crystal	case	functional	remark	binding energy E_b of the carbon 1s level with respect to the vacuum level of the surface without adsorbates (calibrated to one measured line) [eV]
bare non-crystalline HfO2	C atom (in C5H7O2; bonded to 3 H and C; one of 2 alike) of reacted acetylacetone (enol) (split into C5H7O2 (on Hf) and H (on O)), coverage = 0.84/nm2	PBEsol ΔSCF on r2SCAN+rVV10 geometries	its lab check passed, but had no case like this; one small patch, and a learned potential made the glass; other products may be lower	290.95